DFT (PBEsol) predicts that orthorhombic K<sub>2</sub>PdF<sub>3</sub>Br in Amm2 has a lattice constant a of 3.654 Å, a lattice constant b of 9.875 Å, a lattice constant c of 7.763 Å, a density of 3.812 g/cm³ and a mean distance to the nearest neighbour of 2.238 Å.
r2SCAN meta-GGA gives hexagonal yttrium dialuminide in P6/mmm (+1% biaxial strain parallel to (0001)) a lattice constant a of 4.560 Å, a lattice constant c of 3.535 Å, a density of 3.727 g/cm³, a mean distance to the nearest neighbour of 2.812 Å, a shortest distance from Y to its first shell of neighbours of 3.171 Å and a longest distance from Y to its first shell of neighbours of 3.535 Å. When unstrained YAl2 (Fd-3m) is measured, the density is 3.933 g/cm³ (X-ray density).
HSE06+D3 predicts that monoclinic C<sub>3</sub>BrN in P2<sub>1</sub>/m (under an applied pressure of 3 GPa) has a lattice constant a of 4.882 Å, a lattice constant b of 5.767 Å, a lattice constant c of 5.854 Å, a density of 2.651 g/cm³, a mean distance to the nearest neighbour of 1.297 Å and a shortest distance from C to its first shell of neighbours of 1.158 Å.
rVV10 gives monoclinic iodine in P2/c (+1% biaxial strain parallel to (001)) a lattice constant a of 4.485 Å, a lattice constant b of 4.762 Å, a lattice constant c of 8.842 Å, a density of 4.949 g/cm³, a mean distance to the nearest neighbour of 3.004 Å and a shortest distance from I to its first shell of neighbours of 3.004 Å. Experimentally, unstrained I2 (orthorhombic, Cmce) has a density of 4.93 g/cm³ (293 K).
HSE06 hybrid DFT predicts that Si3Ge2Sn in P3m1 (-0.8% uniaxial strain along [0001]) has a lattice constant a of 4.026 Å, a lattice constant c of 9.840 Å, a density of 4.186 g/cm³, a mean distance to the nearest neighbour of 2.420 Å, a shortest distance from Si to its first shell of neighbours of 2.372 Å and a longest distance from Si to its first shell of neighbours of 2.581 Å.
r2SCAN meta-GGA predicts that Ca2IrGaN in P4/mmm has a lattice constant a of 5.024 Å, a lattice constant c of 3.774 Å, a density of 6.208 g/cm³ and a mean distance to the nearest neighbour of 2.388 Å.
HSE06 hybrid DFT gives Ba2CdWO6 in I4/m a lattice constant a of 5.887 Å, a lattice constant c of 8.398 Å, a density of 7.610 g/cm³, a mean distance to the nearest neighbour of 2.127 Å, a shortest distance from Cd to its first shell of neighbours of 2.278 Å and a longest distance from Cd to its first shell of neighbours of 2.284 Å.
r2SCAN+rVV10 predicts that trigonal GeAs<sub>4</sub>STe<sub>6</sub> in P-3m1 has a lattice constant a of 4.013 Å, a lattice constant c of 23.04 Å, a density of 6.048 g/cm³ and a mean distance to the nearest neighbour of 2.824 Å.
r2SCAN meta-GGA gives LuLi2GaS4 in I-4 a lattice constant a of 5.671 Å, a lattice constant c of 11.07 Å, a density of 3.607 g/cm³ and a mean distance to the nearest neighbour of 2.364 Å.
r2SCAN meta-GGA gives rhombohedral ordered Ge<sub>0.5</sub>Si<sub>0.5</sub>C in R3m (under an applied pressure of 15 GPa) a lattice constant a of 3.080 Å, a lattice constant c of 15.80 Å, a density of 4.785 g/cm³, a mean distance to the nearest neighbour of 1.738 Å, a shortest distance from Si to its first shell of neighbours of 1.883 Å and a longest distance from Si to its first shell of neighbours of 1.883 Å.
r2SCAN meta-GGA gives Sr3Ga3Ge2SbO14 in P321 (+3% biaxial strain in the (0001) plane) a lattice constant a of 8.632 Å, a lattice constant c of 5.012 Å, a density of 4.945 g/cm³, a mean distance to the nearest neighbour of 1.899 Å, a shortest distance from Ga to its first shell of neighbours of 1.835 Å and a longest distance from Ga to its first shell of neighbours of 1.882 Å.
r2SCAN+rVV10 gives GeTe in Cmcm a lattice constant a of 3.943 Å, a lattice constant b of 14.70 Å, a lattice constant c of 4.252 Å, a density of 5.395 g/cm³ and a mean distance to the nearest neighbour of 2.557 Å. When GeTe (R3m) is measured, the density is 6.14 g/cm³.
r2SCAN meta-GGA predicts that orthorhombic Ag<sub>2</sub>In in Cmcm has a lattice constant a of 8.961 Å, a lattice constant b of 5.242 Å, a lattice constant c of 4.831 Å, a density of 9.675 g/cm³ and a mean distance to the nearest neighbour of 2.932 Å.
r2SCAN meta-GGA predicts that LiCaRuGa3 in R3m has a lattice constant a of 5.444 Å, a lattice constant c of 12.29 Å, a density of 5.644 g/cm³, a mean distance to the nearest neighbour of 2.701 Å, a shortest distance from Ca to its first shell of neighbours of 3.040 Å and a longest distance from Ca to its first shell of neighbours of 3.263 Å.
r2SCAN meta-GGA gives orthorhombic Ag<sub>2</sub>SnSeTe<sub>2</sub> in Cmc2<sub>1</sub> a lattice constant a of 13.55 Å, a lattice constant b of 7.692 Å, a lattice constant c of 7.286 Å, a density of 5.850 g/cm³ and a mean distance to the nearest neighbour of 2.686 Å.
r2SCAN meta-GGA predicts that trigonal CoNiCuAl<sub>3</sub> in P3m1 (-1.6% biaxial strain parallel to (11-20)) has a lattice constant a of 4.023 Å, a lattice constant c of 4.938 Å, a density of 6.211 g/cm³, a mean distance to the nearest neighbour of 2.422 Å, a shortest distance from Co to its first shell of neighbours of 2.436 Å and a longest distance from Co to its first shell of neighbours of 2.857 Å.